Computed values

gaseous RuCl3Br, name: bromotrichlororuthenium by G0W0@ωB97X-D3(BJ)//ωB97X-D3(BJ) (remark: not checked against measurements; a ground state's spin is unsure) => binding energy of occupied level 1 counted down from the HOMO, degenerate levels counted once 9.8 eV, binding energy of occupied level 2 counted down from the HOMO, degenerate levels counted once 11.4 eV, binding energy of occupied level 3 counted down from the HOMO, degenerate levels counted once 11.9 eV, binding energy of occupied level 4 counted down from the HOMO, degenerate levels counted once 12.7 eV, binding energy of occupied level 5 counted down from the HOMO, degenerate levels counted once 13.4 eV, binding energy of occupied level 6 counted down from the HOMO, degenerate levels counted once 14.1 eV
O vacancy with extra H and F, near the a-SiO2/a-InGaZnO4 interface, 1.6 Å into the amorphous SiO2 from interface 1 by TASK (remark: one site in one model; one charge is only metastable; includes a wider rearrangement of the stack; the same calculation in HSE06 missed its lab check) => defect level (+2/0) above EV of a-InGaZnO4 2.57 eV
wurtzite GaN in P6_3mc, #186, calcium-vacancy pair (Ca_Ga–V_N), charge +2, atom: Ca with 3 N at 2.22 to 2.26 Å, part of the defect by r2SCAN ΔSCF (remark: such values missed their lab check, which had only other elements) => Ca 2p core-level shift with respect to Ca_Ga in the -1 charge state 2.48 eV, Ca 2p BE shift due to initial-state effects, relative to the Ca-on-Ga defect at q = -1 2.70 eV, final-state component of the Ca 2p CLS (vs. Ca_Ga with q = -1) -0.22 eV
O vacancy holding two H in amorphous In-Ga oxide (In:Ga = 1:5) by DD-PBE0 (remark: a learned potential made the glass; not checked against measurements) => σ over sites of the lowest single-hop ΔE‡ for 2 M–H → M–H + OH at q = 0 0.30 eV
reactant complex (RC) of the protolysis Ga(C2H5)(OH)2(g) + H2O(g) → Ga(OH)3(g) + C2H6(g), singlet by PW6B95-D3(BJ)//ωB97X-D3(BJ) (remark: not checked against measurements) => enthalpy change from the free reactants at 298 K -53.2 kJ mol⁻¹
Li/Y co-substituted wurtzite ZnO with cation-site fractions of 8.33% Li and 8.33% Y, stress-free, one quasi-random Zn40Li4Y4O48 cell by r2SCAN+rVV10 (remark: not checked against measurements) => electromechanical coupling coefficient k_t² 14.4 %
amorphous In-Ga oxide (In:Ga = 1:1), Ga atom (bonded to 4 O; 3.15 Å from the defect) at interstitial H (charge -1; as a hydroxyl; nearest metals In at 2.4 Å, Ga at 2.4 Å, Ga at 2.5 Å, Ga at 2.8 Å and Ga at 3.1 Å) by r2SCAN (remark: such values missed their lab check; a learned potential made the glass; it may ionize in a larger cell; metals trap two of the electrons, and in HSE06 such forms are almost never as stable as charge +1) => C_Q (e²qQ/h) of ⁷¹Ga 15.9 MHz, quadrupolar asymmetry parameter ηQ 0.87
MgAl2O4 in Fd-3m, #227, spinel structure, in shear on (111) along [11-2], other stresses relaxed by r2SCAN (remark: past the first instability in r2SCAN) => deformation energy (35% strain in shear) 176.2 meV/atom, deformation energy (38.5% strain in shear) 211.3 meV/atom, deformation energy (42% strain in shear) 251.3 meV/atom, deformation energy (45.5% strain in shear) 295.9 meV/atom, deformation energy (49% strain in shear) 346.6 meV/atom, deformation energy (50.7% strain in shear) 373.6 meV/atom
NF3-adsorbed hydroxylated bixbyite In2O3 (111) surface, 3.4 bridging OH groups/nm², coverage 0.56 per nm², intact by r2SCAN+rVV10 (remark: at best metastable, as a reacted form is lower in r2SCAN+rVV10) => shortest N-In bond length between adsorbate and surface 2.77 Å, largest adsorption-induced change in F-N bond length -0.015 Å
non-crystalline Ga-Zn oxide of metal composition Ga:Zn = 1:5, Zn atom (bonded to 5 O; 2.80 Å from the defect) at an O vacancy with one H 2.1 Å away (charge -1; as H on metal; the missing O was bonded to 1 Ga and 2 Zn; the metals nearest to the vacant site are Ga at 1.4 Å, Zn at 1.7 Å, Zn at 1.7 Å, Zn at 2.9 Å and Ga at 3.2 Å) by HSE06 on r2SCAN geometries (remark: such values missed their lab check; a learned potential made the glass; metals trap two of the electrons, and in HSE06 such forms are almost never as stable as charge +1) => C_Q (e²qQ/h) of ⁶⁷Zn 20.1 MHz
the gas-phase ligand exchange HfHI3 + SiH4 → HfH2I2 + SiH3I by transition-state theory with Eckart tunneling on ωB97M-V//ωB97X-D3(BJ) (remark: not checked against measurements) => log10(k∞/k_coll) at 100 °C -17.5, log10(k∞/k_coll) at 200 °C -14.8, log10(k∞/k_coll) at 300 °C -13.0, log10(k∞/k_coll) at 400 °C -11.7
otherwise hydrogen-terminated diamond(110), reaction H(g) + CH3* → CH4(g) (abstraction by a radical) at a surface C atom, a neighbouring C bears H, 1.07 nm² cell by r2SCAN+rVV10 => Bader charge on the reacting H atom in the transition state -0.09 e
amorphous In-Ga-Zn oxide (In:Ga:Zn = 3:2:1), In atom (bonded to 6 O; 3.66 Å from the defect) at an O vacancy holding one H (charge +1; as H on metal; the missing O was bonded to 1 In, 1 Ga and 1 Zn; nearest metals Ga at 1.7 Å, In at 2.0 Å, Zn at 3.2 Å, Ga at 3.2 Å and In at 3.7 Å) by HSE06 on r2SCAN geometries (remark: such values missed their lab check, which had only other elements; a learned potential made the glass; includes a lasting rearrangement of the glass) => ¹¹⁵In quadrupolar coupling constant C_Q -386 MHz
uncovered (111) face of rhodium, Cl atom (bonded to Mo, and to Rh of the surface; one of 2 alike) of intact adsorbed MoCl5, coverage 1.01 per nm² by PBEsol ΔSCF on r2SCAN+rVV10 geometries (remark: its lab check passed, but had no case like this; includes a rearrangement of the slab) => Cl 2p3/2 binding energy (referenced to the Fermi level, calibrated to one measured line) 198.50 eV
interstitial Ir in amorphous Si4O5N2, Fermi level at mid-gap by DD-PBE0 on r2SCAN geometries (remark: not checked against measurements; a learned potential made the glass) => most stable charge state 0.00 e
monoclinic HfO2, space group P21/c, with Sc on 12.5% and Mo on 6.25% of cation sites, stress-free, one quasi-random Hf26Sc4Mo2O64 cell by r2SCAN+rVV10 => density ρ 9.243 g cm⁻³, effective frequency of the polar lattice vibrations 340 cm^-1
lone Al adatom on stepped Ru(0001) at the B step (triangular microfacet) by PBEsol => total-energy difference, adatom at the base of the step minus adatom on the terrace -0.801 eV
non-crystalline In–Ga–Zn oxide with [In]:[Ga]:[Zn] = 1:2:1, Ga atom (with a share of the trapped electrons; neighbours O at 1.90, 1.98 and 2.07 Å; nearest metal Zn at 2.58 Å; 1.57 Å from the defect) at an O vacancy holding one H (charge -1; as H on metal; the missing O was bonded to 1 In, 1 Ga and 1 Zn; nearest metals Ga at 1.6 Å, Zn at 1.7 Å, In at 2.5 Å, Zn at 3.2 Å and Ga at 3.2 Å) by r2SCAN (remark: a learned potential made the glass; metals trap two of the electrons, and in HSE06 such forms are almost never as stable as charge +1) => gain ΔNs in sphere-integrated s-state occupation, referenced to the same atom in the defect-free system 0.16
alpha-quartz SiO2 in P3221, N on O's site next to interstitial Na, charge +1, spin 1/2, about C1 symmetry, nucleus: Na with 5 O at 2.16 to 2.53 Å and 1 N at 2.43 Å, part of the defect, 2.43 Å from the atom with the most spin by HSE06 (remark: the isotropic part lacks core polarization) => principal ²³Na hyperfine coupling constant (smallest in magnitude) -3.31 MHz, ²³Na HFC principal value Ai (middle in magnitude) -5.22 MHz, A(²³Na) principal component of largest magnitude -5.69 MHz
MoTe2 (H phase, 3 layers, stacking: AbA CaC AbA), sites lettered from the bottom, anions in capitals by optB86b-vdW (remark: not checked against measurements; sensitive to the choice of valence shells) => layer-layer binding energy per vdW interface 24.80 meV/Å^2
bond cleavage in adsorbed SiBr3Cl yielding SiBr3* + Cl* on the Mo/Si termination of tetragonal MoSi2(110) by optB88-vdW//rev-vdW-DF2 (remark: not checked against measurements) => energy change of the surface reaction, each species adsorbed on its own -0.41 eV
α-Al2O3 in R-3c, Tc on Al's site, charge 0, spin 1, about C1 symmetry, nucleus: Al with 6 O at 1.85 to 1.96 Å, 2.84 Å from the atom with the most spin by PBEsol on HSE06 geometries => quadrupole coupling constant CQ(²⁷Al) -1.77 MHz, atomic spin population (Voronoi partitioning) 0.004 electrons
reaction Ir(EtCp)(cod)* + H* → Ir(cod)* + EtCpH* on Ir(100), EtCpH: 1-ethylcyclopentadiene, cod: 1,5-cyclooctadiene by rev-vdW-DF2 (remark: this method missed its lab check; the path may rise further; only an estimate, as no saddle converged) => activation barrier from reactants adsorbed at infinite separation 0.41 eV
gaseous SrI2, name: strontium diiodide by binary-encounter-Bethe (BEB) theory on G0W0 levels//ωB97X-D3(BJ) (remark: not checked against measurements) => E(σ_max) for electron-impact ionization 46 eV
bilayer of MoSSe (S-Mo-Se from the bottom) on MoSSe (Se-Mo-S from the bottom) sliding from AbA BcB to AbA CaC stacking, under a vertical pressure of 8 GPa, sites lettered from the bottom, anions in capitals by optB86b-vdW (remark: not checked against measurements; sensitive to the choice of valence shells) => potential energy barrier for sliding one layer over the other 61.18 meV per unit cell, areal sliding energy barrier 6.792 meV/Å^2, max. interlayer shear stress 1817 MPa
non-crystalline Ga-Zn oxide of metal composition Ga:Zn = 5:1, O atom (of a hydroxyl; neighbours Ga at 1.89 Å (which has 5 O), Ga at 1.90 Å (5 O); H at 1.004 Å; 1.0 Å from the defect) at interstitial H (charge +1; as a hydroxyl; nearest metals Zn at 2.4 Å, Ga at 2.6 Å, Ga at 2.6 Å, Zn at 2.8 Å and Zn at 2.8 Å), 1 eV broadening, energy scale calibrated to ZnO's measured peak by LAK with a full core hole on r2SCAN geometries (remark: not checked against measurements; a learned potential made the glass) => O K-edge absorption cross section at the 1st of 3 peaks 0.97 Mb, σ_peak (O K-edge, 2nd of 3 peaks) 1.21 Mb, maximum cross-section of the 3rd of 3 peaks in the O K-edge absorption spectrum 0.75 Mb
Ta2N in P-3m1, free-standing 0.62 nm diameter [10-10] nanowire, 12 atoms per repeat, as Ta8N4, in a competing spin state with moments of up to 0.12 μB that sum to 0.84 μB by PBEsol on rescaled r2SCAN geometries (remark: not checked against measurements; another spin state competes) => ballistic Landauer conductance normalised to wire cross-sectional area (axial current, 300 K) 0.651 ×10¹⁵ S/m²
B3 AlSb, Sb vacancy, charge +1, no free-carrier scattering by r2SCAN + T-matrix and Boltzmann transport (remark: this method missed its lab check on dopants that give free carriers; the defect's scattering is probably a little low; a lower structure may have been missed; this charge state may not be the stable one) => lattice thermal conductivity (LTC) with 1 × 10^17 defects/cm^3 at T = 300 K 62.2 W/mK, lattice thermal conductivity κL (300 K, 1e18 defects/cm³) 57.2 W/mK, κL at 300 K with 1 × 10¹⁹ defects/cm³ 36.8 W/mK, κL at 300 K with 1 × 10²⁰ defects/cm³ 13.5 W/mK
perovskite-phase BaZrO3 with 1 nitrogen and 1 fluorine co-substituted for oxygen in every 8 formula units, lowest arrangement found, stress-free, space group Pmm2, pseudocubic axes a ≤ b ≤ c, single domain at 0 K and fixed strain by r2SCAN+rVV10 with PBEsol's Born charges and ε∞ (remark: this method missed its lab check; its symmetry isn't settled) => ⟨εs⟩ 45.3, εa(0) 43.7, static dielectric constant along b 43.8, static k value in the c direction 48.4
initially unpassivated GaAs(110) with oxygen adsorbed to an areal density of 4.4 atoms/nm², reaction O(g) → O(surface), 1.35 nm² cell by r2SCAN+rVV10 (remark: this method missed its lab check on metals; a rebuilt layer, which a real surface needn't reach) => average ΔE of reaction over the coverage range from zero to the present coverage -5.43 eV
the reaction MoCp(CO)2(NO)(g) + 1/12 N2H4(g) → Mo(s) + 5/6 CpH(g) + 17/6 CO(g) + 7/12 N2(g) + 1/6 H2O(g) by ωB97M-V with measured sublimation enthalpies (remark: this method missed its lab check) => ΔH_298K for the reaction -1.05 eV
SiH4 on the Si-terminated (112) surface of tetragonal WSi2 bearing 4.8 CH3 species per nm², 1.24 nm² cell by RPBE//rev-vdW-DF2 (remark: the same calculation in rev-vdW-DF2 missed its lab check on clean surfaces) => E_ads (negative if bound) 0.16 eV, change in adsorbate binding energy from the clean surface (positive = weakened, negative = strengthened) 0.05 eV